{"compound": "BaGeF", "space_group": "R-3m, rhombohedral", "method": "DFT (PBEsol)", "remark": "without LO-TO splitting", "highest Γ-point phonon frequency [cm-1]": 237}
{"compound": "Sc2NS", "space_group": "R3m, rhombohedral", "method": "PET-OMat-S (machine-learned potential)", "remark": "without LO-TO splitting", "highest Γ-point phonon frequency [cm-1]": 438}